Calculated properties

crystal, symmetry, system, theory, remark, result
tetragonal Al2S3, "I4_1md, #109", -, mBEEF, -, harmonic mean of the directional hole effective masses 0.998 m0
cubic KNbO3, -, at p = 4 GPa, WC, doubtful, harmonic mean of the directional hole effective masses 1.438 m0
trigonal SnSi4C5, "P3m1, #156", -, r²SCAN, -, harmonic mean of the directional hole effective masses 0.595 m0; Voigt–Reuss–Hill shear modulus 163.2 GPa; isotropic Young's modulus in the Voigt–Reuss–Hill (VRH) scheme 385.9 GPa; elastic modulus C11 444.5 GPa; elastic modulus C12 94.96 GPa
orthorhombic BaCaCdP2, "Cmc2_1, #36", with the lattice vectors of BaCaZnP2, GLLB-SC, -, harmonic mean of the directional hole effective masses 0.373 m0